BN (F-43m), Si on B's site next to a vacancy of N, charge -1, spin 1/2, about C1 symmetry, nucleus: B with 4 N at 1.54 to 1.57 Å, 2.48 Å from the atom with the most spin by PBEsol on HSE06 geometries => isotropic ¹¹B hyperfine coupling a 11.8 MHz, axial ¹¹B hyperfine coupling b (A∥ = a + 2b) 1.79 MHz, quadrupole coupling eQVzz/h of ¹¹B -0.14 MHz, net spin on the atom (in its Voronoi cell) 0.015 electrons